InHf3F15 (R-3c) was studied in DFT (r2SCAN), where its Hf quadrupolar coupling magnitude equals 847 MHz and its highest Hf NQR frequency equals 174 MHz.
Within DFT (r2SCAN), Ti3Nb2Mo2 (C2/m) is found to have an elastic tensor component C46 of -24.8 GPa.